Calculations on the 30° Shockley partial in InP (F-43m) (Burgers vector 1/6⟨112⟩, line along ⟨110⟩, glide plane (111), core structure: glide set, unreconstructed, dipole array with cores 20 Å apart) with DFT (r2SCAN) (remark: not checked against measurements; the cell has little or no gap, so it may not be converged) yield a minimum In-P bond length at the In core of 2.48 Å and a maximum In–P bond length at the In core of 2.64 Å.